A pair made of a C-for-B substitution and N on the B site in h-boron nitride (No. 194) (in the 0 charge state, C1 point group, lattice fixed at experiment) was studied in DFT-PBEsol, where its bond length C-N (the shortest at the defect) equals 1.293 Å and its mean distance from N to 2 N neighbours (for the defect's N) equals 1.406 Å. Within HSE06 on r²SCAN geometries, an O atom (bonded to 1 In and 2 Ga; 2.92 Å from the defect) at an O vacancy holding one H (charge -1; as H on metal; the missing O was bonded to 1 In, 1 Ga and 1 Zn; nearest metals Ga at 1.7 Å, In at 2.0 Å, Zn at 2.2 Å, Ga at 3.2 Å and Ga at 3.7 Å) in amorphous In-Ga-Zn oxide (In:Ga:Zn = 1:4:1) (remark: such values missed their lab check; a learned potential made the glass; metals trap two of the electrons, and in HSE06 such forms are almost never as stable as charge +1) is found to have a quadrupole coupling C_Q of ¹⁷O of 5.13 MHz. the reaction MoCp2Cl2(g) + SiH4(g) → Mo(s) + 2 CpH(g) + SiCl2(g) + H2(g) was studied in rev-vdW-DF2 (remark: this method missed its lab check, putting depositions too far uphill), where its electronic reaction energy equals 1.00 eV, its reaction free energy with each gas at 1 bar (200 °C) equals -0.65 eV, its reaction free energy with each gas at 1 bar (300 °C) equals -0.99 eV and its reaction free energy with each gas at 1 bar (400 °C) equals -1.32 eV. O_i near the a-Al2O3/1L-MoS2 interface (0.2 Å into the monolayer MoS2 from interface 1, bonded to 1 S at charge 0, bonded to 1 Al + 1 S at charge -2, Fermi level at the VBM of monolayer MoS2, against O2 molecules) was studied in r²SCAN+rVV10 (remark: one site in one model; includes a wider rearrangement of the stack; not converged with the cell's size; not checked against measurements), where its formation energy (charge 0) equals -0.64 eV, its formation energy (charge -1) equals 1.22 eV and its formation energy (charge -2) equals 3.06 eV. An O atom (bonded to 2 In and 2 Zn; 3.82 Å from the defect) at an O vacancy (charge +2; the missing O was bonded to 1 In and 3 Zn; nearest metals Zn at 2.3 Å, In at 2.3 Å, Zn at 2.6 Å, Zn at 2.7 Å and Zn at 2.7 Å) in amorphous InZnO_x (In/Zn = 1/3) was studied in HSE06 on r²SCAN geometries (remark: such values missed their lab check; a learned potential made the glass; the sign means little, as η is near 1), where its quadrupole coupling C_Q of ¹⁷O equals 1.47 MHz. Within DFT-r2SCAN, a Ga atom (bonded to 4 O; 3.96 Å from the defect) at interstitial H (charge +1; as a hydroxyl; nearest metals Ga at 2.2 Å, In at 2.6 Å, In at 2.6 Å, In at 2.7 Å and In at 2.7 Å) in amorphous InGaO_x (In/Ga = 3/1) (remark: not checked against measurements; a learned potential made the glass; without the cell's charged background, about 0.2 eV higher per unit of positive charge; with the core hole its sign may differ) is found to have an initial-state Ga 1s binding-energy shift (relative to its element's mean in the defect-free film) of -0.48 eV and an initial-state Ga 1s binding-energy shift (relative to the same atom without the defect) of 0.11 eV. Within rev-vdW-DF2, an ordered monolayer of the thiol C6HF5S (R-SH → RS* + H*, R = pentafluorophenyl, H* on a surface anion) on bare (10-10)-oriented AlN surface (2.59 × 10¹⁴ molecules/cm², 2 per cell) (remark: this kind of calculation missed its lab check; such tilts were far too large) is found to have a mean tilt of the tails from the surface normal of 66.5 degrees. the reactant complex for gas-phase oxidative addition of HBr to Pt(CH3)2(CO) to give PtH(CH3)2Br(CO) (singlet state) was studied in ωB97M-V//ωB97X-D3(BJ) (remark: not checked against measurements), where its enthalpy at 298 K relative to the separated reactants equals -48.7 kJ/mol. Within r²SCAN+rVV10, a Mn monomer on bare ZrN(100) (no reaction with the surface) (remark: this method missed its lab check) is found to have a binding energy against the free atom (positive if bound) of 2.12 eV. Within harmonic transition-state theory on rev-vdW-DF2, CH3N(CH3)CH(O)CHN(CH3)CH3* → CH3N(CH2)CHCH(O)N(CH3)CH3* + H* on Co(0001) (remark: this method missed its lab check on barriers) is found to have a log10 of the forward rate constant in s⁻¹ (200 °C) of 6.2, a log10 of the forward rate constant in s⁻¹ (300 °C) of 7.3, a log10 of the forward rate constant in s⁻¹ (400 °C) of 8.2 and a log10 of the backward rate constant in s⁻¹ (300 °C, per site at unit coverages) of 4.3. A C atom (in C5H16NSi, which has no bond to the surface; bonded to 3 H and N; one of 2 alike) of reacted SiMe3(NMe2) (turned into C5H16NSi (with H from the slab, with no bond to the surface)) on α-quartz SiO2(10-10) with 7.6 vicinal ≡Si-OH per nm² (surface coverage 0.76 nm⁻²) was studied in r²SCAN+rVV10 (remark: other products may be lower), where its bond length C-H equals 1.09 Å, its bond length C-N equals 1.48 Å and its height above the adsorbate-free surface's top heavy atom equals 2.1 Å. Within ωB97M-V/C-PCM//B3LYP-D4, water attack on cluster-modeled SiO2 (Si(OH)2F-OSi(OH)3) with Si-O bond rupture in aqueous solution (no added explicit water, 1 mol L⁻¹ etchant, associative reaction path) (remark: this method missed its lab check) is found to have a Gibbs energy barrier at 25 °C (largest rise from the reactants or any minimum reached first) of 131.4 kJ/mol and a log10 of the Eyring rate per bond in s⁻¹ (25 °C, in pure water) of -10.2. Within r²SCAN+rVV10, initially bare HfN(100), after adsorbing 7.4 F per nm² (0.81 nm² cell) (remark: r2SCAN+rVV10's magnetism here may be an artefact) is found to have a number of broken back bonds in the cell of 0. Within DFT-r2SCAN, an O atom (bonded to 1 Ga and 2 Zn; 3.48 Å from the defect) (the higher in shift of 2 such) at interstitial H (charge -1; as a hydroxyl; nearest metals Zn at 2.3 Å, Ga at 2.4 Å, Ga at 2.5 Å, Ga at 2.7 Å and Ga at 2.8 Å) in amorphous GaZnO_x (Ga/Zn = 2/1) (remark: not checked against measurements; a learned potential made the glass; metals trap two of the electrons; includes a lasting rearrangement of the glass; without the cell's charged background, about 0.2 eV higher per unit of positive charge; with the core hole its sign may differ) is found to have an initial-state O 1s binding-energy shift (relative to its element's mean in the defect-free film) of 0.11 eV and an initial-state O 1s binding-energy shift (relative to the same atom without the defect) of 0.05 eV. A pair made of an Al-for-Hf substitution and a Si-for-Hf substitution in ferroelectric orthorhombic hafnia (charge 0, spin 1/2, about C1 symmetry, nucleus: Hf with 7 O at 2.05 to 2.41 Å, 2.41 Å from the atom with the most spin) was studied in r²SCAN on HSE06 geometries (remark: a lower, rearranged state exists; the electron may be partly the host's own; the isotropic part lacks core polarization), where its isotropic ¹⁷⁷Hf hyperfine coupling a equals -9.46 MHz and its axial ¹⁷⁷Hf hyperfine coupling b (A∥ = a + 2b) equals -0.51 MHz. A surface Rh atom (bonded to 9 Rh, and to Cl and W of the adsorbate; 0.1 Å above the adsorbate-free surface's top heavy atom) beside reacted WOCl4 (split into Cl2OW (on Rh) and 2 × Cl (on Rh)) on pristine rhodium (111) substrate (surface coverage 1.01 nm⁻²) was studied in r²SCAN ΔSCF on r²SCAN+rVV10 geometries (remark: its lab check passed, but had no case like this; other products may be lower), where its core-level Rh 3d5/2 binding energy (from the Fermi level, calibrated to one measured line) equals 307.12 eV, its core-level Rh 3d5/2 binding-energy shift (relative to the substrate's own line) equals -0.10 eV, its initial-state part of the Rh 3d5/2 shift (relative to the substrate's own line) equals -0.23 eV and its final-state (screening) part of the Rh 3d5/2 shift (relative to the substrate's own line) equals 0.13 eV.